Computed values

When the point defect Zr_Ti in Ruddlesden–Popper Ti2Sr3O7 (I4/mmm, #139) (1 in every 8 substituted) is calculated with AM05 (remark: doubtful: it includes the strain energy of another functional's geometry), the ΔE_sub is 0.10 eV.
When the point defect Pb_Ge (next to 6 Fe and 3 Mn) in FeMnGe (P31m, #157) (1 in every 9 substituted) is calculated with r2SCAN+rVV10, the average DOS within approximately ±0.4 eV of the Fermi level is 0.518 states/eV per atom, the spin polarisation of the electronic states near the Fermi level is -52.91 % and the maximum local spin moment is 3.459 μ_B.
We ran HISS on the (100) face of TaZr2Ge2 (P4/mbm, #127) (d_slab = 10.4 Å) and found that its theoretical bandgap is 0.00 eV.
When the point defect As_S in GaCu2AuS4 (I-42m, #121) (1 in every 16 substituted) is calculated with DFT-PBEsol, the average DOS within approximately ±0.4 eV of the Fermi level is 0.537 states/eV per atom.
We ran DFT-PBEsol on the (100) face of CuKFCl2 (I4/mcm, #140) (d_slab = 3.5 Å) and found that its γ_surf is 0.20 J m-2.
When the point defect Al_As in ZnPd7As2Te2 (I4/mmm, #139) (1 in every 4 substituted) is calculated with hybrid DFT (HSE06), the average DOS within approximately ±0.4 eV of the Fermi level is 0.354 states/eV per atom.
We ran DFT (LDA) on wurtzite-stannite Cu2HgGeS4 (Pmn21) and found that its theoretical HOMO-LUMO gap is 0.038 eV.
When Si substituting for C in V4In2CN (P-3m1) (1 in 4) is calculated with DFT-PBEsol, the ΔE_sub is 3.10 eV.
We ran HSEsol on CoPt2 (P-62m) (remark: doubtful: the run may have ended in a false, metastable or unconverged electronic or spin state) and found that its average DOS within approximately ±0.4 eV of the Fermi level is 0.384 states/eV per atom, its spin polarisation of the electronic states near the Fermi level is -39.92 % and its maximum local spin moment is 2.465 μ_B.
When La3Pd2Sn4 (C2/m) is calculated with vdW-DF-cx, the theoretical bandgap is 0.00 eV.
When GaIn2Mg3 (Cmmm, #65) is calculated with SevenNet-l3i5 (machine-learned potential), the G_Hill is 4.08 GPa, the aggregate Young's modulus Y (VRH) is 11.85 GPa, the VRH Poisson's ratio is 0.452, the longitudinal sound velocity v_l (polycrystalline) is 3.180 km s⁻¹, the speed of sound (shear waves, polycrystal) is 0.938 km s⁻¹ and the θ_D^el is 113.2 K.
We ran r2SCAN+rVV10 on SnInSe3 (P-31m, #162) and found that its formation energy is -0.48 eV/atom.
When the (110) face of GaMn2Ge (I4mm, #107) (d_slab = 5.7 Å) is calculated with HSE03, the net magnetic moment μ is 2.02 μB per atom.
We ran hybrid DFT (HSE06) on the (001) face of MnMgF4 (C2/c, #15) (d_slab = 5.5 Å) and found that its theoretical bandgap is 5.12 eV.
When the point defect Ti_Ge in GeCu2O4 (C2/c, #15) (1 in every 4 substituted) is calculated with PET-OMat-S (machine-learned potential), the ΔE_sub is -4.10 eV.
We ran HSE12 on the (110) face of OsRb2F6 (Fm-3m, #225) (d_slab = 12.2 Å) (remark: doubtful) and found that its net magnetic moment μ is 0.00 μB per atom.